DFT results

Within PET-OMAD-S (machine-learned potential), H2 K1 O3 P1 Se1 [Cm] ([100]–[010] shear strain: +3.6%) is found to have an energy relative to the unstrained cell of 1.213 meV/atom and a shear stress of 0.731 GPa. Within DFT-PBEsol, Ag1 Cu1 F6 [P312] ([1-100]–[0001] shear strain: +3.6%) is found to have an energy relative to the unstrained cell of 2.229 meV/atom and a shear stress of 1.633 GPa. Within DFT-r2SCAN, B20 FeSi (-1.5% axial strain in the [110] direction) is found to have an energy relative to the unstrained cell of 3.277 meV/atom and a uniaxial stress, positive in tension of -6.541 GPa. Within PET-OMat-S (machine-learned potential), TaAgCu [P4/nmm] (-1.5% uniaxial strain along [100]) is found to have an energy relative to the unstrained cell of 1.530 meV/atom and a uniaxial stress, positive in tension of -2.062 GPa. Al4 As1 Bi5 Ga2 [P3m1] (+1% equibiaxial strain in (11-20)) was studied in DFT-r2SCAN, where its energy relative to the unstrained cell equals 1.555 meV/atom and its mean in-plane stress, positive in tension equals 0.915 GPa. Within MACE-MPA-0 (machine-learned potential), Ca1 F6 In1 [Fm-3m] (-1.5% equibiaxial strain in (001)) is found to have an energy relative to the unstrained cell of 1.550 meV/atom and a mean in-plane stress, positive in tension of -0.825 GPa. Al5 Cu1 Ti4 [P4/mmm] ([001]–[110] shear strain: +2.25%) was studied in EAM (force field), where its energy relative to the unstrained cell equals 0.834 meV/atom and its shear stress equals 0.704 GPa. corundum-type V2O3 [R-3c] (+3% axial strain in the [11-20] direction) was studied in DFT-r2SCAN (remark: doubtful), where its energy relative to the unstrained cell equals 2.589 meV/atom. Within vdW-DF3-opt1, F1 Mg6 N1 Si1 Sn1 [F-43m] (-0.8% axial strain in the [111] direction) is found to have an energy relative to the unstrained cell of 0.357 meV/atom and a uniaxial stress, positive in tension of -0.833 GPa. Within PET-OMat-S (machine-learned potential), Co4 Sn1 U1 [F-43m] (+1.5% [111] uniaxial strain, lateral dimensions fixed) is found to have an energy relative to the unstrained cell of 2.292 meV/atom and a uniaxial stress, positive in tension of 3.429 GPa. Within MACE-MPA-0 (machine-learned potential), Au4 Bi3 Ga3 [P3m1] (-1% equibiaxial strain in (0001)) is found to have an energy relative to the unstrained cell of 0.712 meV/atom and a mean in-plane stress, positive in tension of -0.464 GPa. K1 Li1 O2 Zn1 [C2/m] (+3.6% axial strain in the [001] direction) was studied in DFT-PBEsol, where its energy relative to the unstrained cell equals 4.397 meV/atom and its uniaxial stress, positive in tension equals 3.601 GPa. CoPt2 [I4/mmm] (-1% biaxial strain in the (001) plane) was studied in MEAM (force field), where its energy relative to the unstrained cell equals 2.616 meV/atom and its mean in-plane stress, positive in tension equals -3.053 GPa. Within vdW-DF2, S4 Sn1 Zr1 [P-4m2] (-3% axial strain in the [001] direction) is found to have an energy relative to the unstrained cell of 2.965 meV/atom and a uniaxial stress, positive in tension of -1.169 GPa. Co4 Ir1 Zr1 [F-43m] (+0.5% axial strain in the [001] direction) was studied in DFT-PBEsol, where its energy relative to the unstrained cell equals 0.217 meV/atom and its uniaxial stress, positive in tension equals 1.151 GPa. Within MACE-MPA-0+D3(BJ) (machine-learned potential), Al4 As3 Ga2 P3 [Pm] (-1% equibiaxial strain in (001)) is found to have an energy relative to the unstrained cell of 2.425 meV/atom and a mean in-plane stress, positive in tension of -1.831 GPa. Mo6 Nb1 Ta5 [Immm] (-3% equibiaxial strain in (100)) was studied in MACE-MPA-0 (machine-learned potential), where its energy relative to the unstrained cell equals 34.61 meV/atom and its mean in-plane stress, positive in tension equals -11.75 GPa. Ba5 Hf4 O13 [I4/mmm] (-2% axial strain in the [001] direction) was studied in DFT-PBEsol, where its energy relative to the unstrained cell equals 5.122 meV/atom and its uniaxial stress, positive in tension equals -5.428 GPa. Within r2SCAN+D3(BJ), Cl2 Ti1 [Fmm2] (+0.5% equibiaxial strain in (010)) is found to have an energy relative to the unstrained cell of 0.535 meV/atom and a mean in-plane stress, positive in tension of 0.884 GPa. chalcopyrite CuInSe2 [I-42d] ([001]–[100] shear strain: +1.8%) was studied in DFT-r2SCAN, where its energy relative to the unstrained cell equals 0.815 meV/atom and its shear stress equals 0.595 GPa. Within PET-OMAD-S (machine-learned potential), ordered Sr1.5Ca2.5NiS6 [R32] (-2.4% biaxial (11-20) strain at constant perpendicular cell length) is found to have an energy relative to the unstrained cell of 10.29 meV/atom and a mean in-plane stress, positive in tension of -3.489 GPa. Within DFT-PBEsol, As1 Hg1 P1 [C2] (-3.6% [010] uniaxial strain, lateral dimensions fixed) (remark: doubtful) is found to have an energy relative to the unstrained cell of 10.99 meV/atom. CaNi3Si2 [P6/mmm] (-1% biaxial strain in the (10-10) plane) was studied in PET-OMat-S (machine-learned potential), where its energy relative to the unstrained cell equals 2.281 meV/atom and its mean in-plane stress, positive in tension equals -2.628 GPa. Within EAM (force field), Au6 Mg1 Pd1 [I4/mmm] (-1.6% equibiaxial strain in (001)) is found to have an energy relative to the unstrained cell of 2.376 meV/atom and a mean in-plane stress, positive in tension of -1.482 GPa.